First-principles data

YSnSe2O (P4/nmm, no. 129), neutral antisite Se on the Sn sublattice, 30-atom supercell, elemental reference states
functional: r2SCAN+D3(BJ)
E_form: 1.59 eV

HfZrCTe (P-3m1, no. 164), neutral C-site vacancy (next to 6 Zr), 32-atom supercell, elemental reference states
functional: r2SCAN
E_form: 3.22 eV

CrPt (P4/mmm, no. 123), neutral Cr-site vacancy, 32-site supercell, μ_Cr at the Cr-rich limit
functional: PBEsol
remark: not the ground state; doubtful: the cells may be in different spin or electronic states, so their differences needn't come from the stated change
E_form: -2.56 eV

Pb2CdSnSe4 (R-3m, no. 166), neutral Pb-site vacancy, 32-atom supercell, elemental reference states
functional: r2SCAN+SOC
remark: doubtful: it includes the strain energy of another functional's geometry
E_form: 1.25 eV

Pt5SiBi (P4/mmm, no. 123), neutral antisite Pt on the Bi sublattice, 28-atom supercell, elemental reference states
functional: r2SCAN+SOC
remark: doubtful: it includes the strain energy of another functional's geometry
E_form: -0.33 eV

TiRhCu4 (F-43m, no. 216), neutral Ti-site vacancy, 24-atom supercell, elemental reference states
functional: PET-OMat-S (machine-learned potential)
E_form: 3.27 eV

Sr3TaTi2O9 (P-3m1), neutral O vacancy (next to 2 Ti), 30-atom cell, from the pure elements
functional: SevenNet-0 (machine-learned potential)
E_form: 5.82 eV

Fr2ZnTe2 (C2/c, no. 15), neutral H interstitial, 30-atom supercell, elemental reference states
functional: r2SCAN+D3(BJ)-ATM
remark: doubtful: it includes the strain energy of another functional's geometry
E_form: 1.96 eV

VSnPtS6 (Cm, no. 8), neutral S-site vacancy (next to 2 Sn and 1 V), 27-atom supercell, elemental reference states
functional: HSE06+D3(BJ)
remark: doubtful: it includes the strain energy of another functional's geometry
E_form: 0.59 eV

Be17Ta2 (R-3m, no. 166), neutral Be-site vacancy (12-fold site), 38-site supercell, μ_Ta at the Ta-rich limit
functional: rev-vdW-DF2
remark: doubtful: it includes the strain energy of another functional's geometry
E_form: 1.47 eV

CuH3NCl (I213, no. 199), neutral N-site vacancy, 48-atom supercell, elemental reference states
functional: MACE-MPA-0 (machine-learned potential)
E_form: 3.72 eV

Sr3VSi2O8 (P-3m1, no. 164), neutral antisite vanadium on the Si sublattice, 42-atom supercell, elemental reference states
functional: r2SCAN+D3(BJ)-ATM
remark: doubtful: the run may have ended in a false, metastable or unconverged electronic or spin state
E_form: 2.19 eV